When hexagonal AlB2 (0001)/tetragonal Zr3GeO8 (001) is calculated with r2SCAN+rVV10 (remark: this method failed a lab check: work of separation), the work of separation is 1.28 J/m².
We ran r2SCAN+rVV10 on B2 SmRh (110)/rhombohedral MgAl2Se4 (0001) (remark: this method failed a lab check: work of separation) and found that its work of separation is 0.544 J/m².
We ran r2SCAN+rVV10 on cubic SrTe (100)/monoclinic ZrO2 (11-1) and found that its work of separation is 0.611 J/m², its shortest distance across is 2.44 Å and its interface dipole is -0.273 eV.
We ran r2SCAN+rVV10 on body-centered cubic Nb (100)/cubic SrO (100) (remark: this method failed a lab check: work of separation) and found that its work of separation is 1.41 J/m².
When Cc Cu2GeS3(010) on Pm-3m BaZrO3(110) is calculated with r2SCAN+rVV10, the work of separation is 0.983 J/m², the shortest distance across is 1.79 Å and the interface dipole is 1.89 eV.
We ran r2SCAN+rVV10 on rhombohedral Ti8C5 (01-12)/cubic SrTiO3 (100) (remark: this method failed a lab check: work of separation) and found that its work of separation is 3.09 J/m².
We ran r2SCAN+rVV10 on P63/mmc MnAs(10-11) on R-3m GeSb2Te4(0001) (remark: this method failed a lab check: work of separation) and found that its work of separation is 0.825 J/m².
When hexagonal GdInO3 (10-10)/rhombohedral Ca2AsI (10-14) is calculated with r2SCAN+rVV10, the work of separation is 1.50 J/m², the shortest distance across is 2.23 Å and the interface dipole is -0.946 eV.
We ran r2SCAN+rVV10 on tetragonal CuInSe2 (101)/cubic BaSnO3 (110), coincidence cell 2 and found that its work of separation is 0.748 J/m², its shortest distance across is 2.14 Å and its interface dipole is 0.384 eV.
We ran r2SCAN+rVV10 on MoSi2-type OsAl2 (110)/cubic Ge (111) and found that its work of separation is 2.43 J/m², its shortest distance across is 2.47 Å and its interface dipole is -0.273 eV.
We ran r2SCAN+rVV10 on tetragonal LaCuOS (001)/orthorhombic Sr2Sn (001) and found that its work of separation is 1.87 J/m², its shortest distance across is 2.47 Å and its interface dipole is 1.95 eV.
We ran r2SCAN+rVV10 on tetragonal SrTiN2 (001)/cubic ZnS (110), coincidence cell 2 and found that its work of separation is 0.594 J/m², its shortest distance across is 1.96 Å and its interface dipole is -1.82 eV.
We ran r2SCAN+rVV10 on P42/mnm IrO2(110) on Cmcm CaPtO3(011) (remark: this method failed a lab check: work of separation) and found that its work of separation is 2.34 J/m².
We ran r2SCAN+rVV10 on monoclinic Ba3P14 (011)/hexagonal MoSe2 (0001) and found that its work of separation is 0.154 J/m², its shortest distance across is 2.95 Å and its interface dipole is -0.317 eV.
We ran r2SCAN+rVV10 on Nb(110) on YF3(111) (β-YF3 structure) (remark: this method failed a lab check: a work of adhesion's change between two substrates) and found that its work of separation is 0.930 J/m², its work of adhesion (at most twice the metal's surface energy) is 0.934 J/m² and its contact angle is 129 degrees.
When face-centered cubic Ag (111)/tetragonal KAgO (101) is calculated with r2SCAN+rVV10 (remark: this method failed a lab check: work of separation), the work of separation is 0.701 J/m².
When monoclinic MgV2O6 (10-1)/rhombohedral FeBO3 (10-14), coincidence cell 2 is calculated with r2SCAN+rVV10, the work of separation is 0.729 J/m², the shortest distance across is 1.95 Å and the interface dipole is -0.136 eV.
When tetragonal KrF2 (101)/cubic CaO (100) is calculated with r2SCAN+rVV10, the work of separation is 0.796 J/m², the shortest distance across is 2.15 Å and the interface dipole is 3.31 eV.
We ran r2SCAN+rVV10 on R-3m RbSmSe2(10-14) on P63/mmc AgAlO2(11-20) and found that its work of separation is 0.780 J/m², its shortest distance across is 2.14 Å and its interface dipole is -0.203 eV.
We ran r2SCAN+rVV10 on rhombohedral Ni3Se2 (10-11)/tetragonal AgLaOS (102) (remark: this method failed a lab check: work of separation) and found that its work of separation is 1.12 J/m².
We ran r2SCAN+rVV10 on tetragonal Mo2N (001)/cubic TiC (100) and found that its work of separation is 4.92 J/m², its shortest distance across is 2.07 Å and its contact potential is -0.913 eV.
We ran r2SCAN+rVV10 on cubic Ca (111)/orthorhombic AlGaN2 (010) [wurtzite (10-10)], coincidence cell 2 (remark: this method failed a lab check: work of separation) and found that its work of separation is 2.10 J/m².
We ran r2SCAN+rVV10 on zircon-type YVO4 (100)/tetragonal NbO2 (100) and found that its work of separation is 0.823 J/m², its shortest distance across is 2.05 Å and its interface dipole is 0.910 eV.
When hexagonal Zr (0001)/mullite-type Bi2Al4O9 (100) is calculated with r2SCAN+rVV10 (remark: this method failed a lab check: work of separation), the work of separation is 3.55 J/m².
When Pnma Ca2Ge(011) on I-42m Cu2HgGeS4(110) is calculated with r2SCAN+rVV10, the work of separation is 1.97 J/m², the shortest distance across is 2.34 Å and the interface dipole is -2.73 eV.
We ran r2SCAN+rVV10 on B32 LiGa (100)/emplectite BiCuS2 (001) (remark: this method failed a lab check: work of separation) and found that its work of separation is 1.43 J/m².
When face-centered cubic Au (111)/tetragonal CuAlS2 (110), coincidence cell 2 is calculated with r2SCAN+rVV10 (remark: this method failed a lab check: work of separation), the work of separation is 0.920 J/m².
We ran r2SCAN+rVV10 on P4/nmm Ba2OTe(001) on Fm-3m GeTe(110) and found that its work of separation is 0.369 J/m², its shortest distance across is 2.86 Å and its interface dipole is -0.930 eV.
When hexagonal FeSn (20-21)/fcc Cu (100), coincidence cell 3 is calculated with r2SCAN+rVV10, the work of separation is 2.66 J/m², the shortest distance across is 2.52 Å and the contact potential is -0.349 eV.
When rhombohedral NaHF2 (01-12)/hexagonal CdSe (11-20) is calculated with r2SCAN+rVV10, the work of separation is 0.229 J/m², the shortest distance across is 2.41 Å and the interface dipole is -0.854 eV.
When cubic MnS (100)/tetragonal CuGaS2 (110) is calculated with r2SCAN+rVV10, the work of separation is 0.690 J/m², the shortest distance across is 2.39 Å and the interface dipole is -1.11 eV.
When α-Ta (110)/face-centered cubic Ag (110) is calculated with r2SCAN+rVV10, the work of separation is 3.01 J/m², the shortest distance across is 2.72 Å and the contact potential is 0.701 eV.